## Ir adatom on free-standing 1H-WSe2 monolayer with a W monovacancy
RPBE on r2SCAN+rVV10 geometries results
remark: the same calculation in r2SCAN+rVV10 missed its lab check
depth of the deepest binding site below the free-atom energy (positive if bound): 8.46 eV
ΔETS for atom permeation, referenced to the gas-phase atom: -4.29 eV
energy change from an adatom on the pristine sheet to the most stable site: -6.62 eV
ΔETS for passing through the sheet (ref. adatom on pristine sheet): -2.44 eV

## one Ga atom on free-standing graphene with a four-atom vacancy (one C plus its three nearest neighbours removed) whose 6 rim atoms each carry one H
r2SCAN+rVV10 results
remark: this method missed its lab check
depth of the deepest binding site below the free-atom energy (positive if bound): 1.81 eV
ΔETS for atom permeation, referenced to the gas-phase atom: -0.26 eV
energy relative to bulk Ga at its deepest site: 1.22 eV
ΔETS for passing through the sheet (ref. bulk Ga): 2.77 eV
energy change from an adatom on the pristine sheet to the most stable site: -0.83 eV
ΔETS for passing through the sheet (ref. adatom on pristine sheet): 0.73 eV

## isolated Ni atom on suspended single-layer h-BN containing a hexavacancy whose 6 edge atoms are each passivated by one H
RPBE on r2SCAN+rVV10 geometries results
remark: the same calculation in r2SCAN+rVV10 missed its lab check; the atom pulls one of the sheet's from its place
depth of the deepest binding site below the free-atom energy (positive if bound): 1.16 eV
ΔETS for atom permeation, referenced to the gas-phase atom: -0.64 eV
energy change from an adatom on the pristine sheet to the most stable site: -0.73 eV
ΔETS for passing through the sheet (ref. adatom on pristine sheet): -0.21 eV

## single Ru atom on freestanding 1T-PtS2 monolayer with one S vacancy in the top S layer
HSE06+rVV10 on r2SCAN+rVV10 geometries results
remark: the same calculation in r2SCAN+rVV10 missed its lab check
depth of the deepest binding site below the free-atom energy (positive if bound): 4.73 eV
ΔETS for atom permeation, referenced to the gas-phase atom: -2.08 eV
energy change from an adatom on the pristine sheet to the most stable site: -2.07 eV
ΔETS for passing through the sheet (ref. adatom on pristine sheet): 0.58 eV